Task: estimate the BEEF-vdW on rescaled rev-vdW-DF2 geometries result for substitutional Pt at the Zr site 4.6 Å below the Si-terminated ZrSi2(021) surface (lattice parameters c < a < b, Pt relaxed off-site) (remark: the same calculation in rev-vdW-DF2 missed its lab check on pure metals).
Answer: E_f(Pt_Zr) with respect to solid Pt and Zr 2.78 eV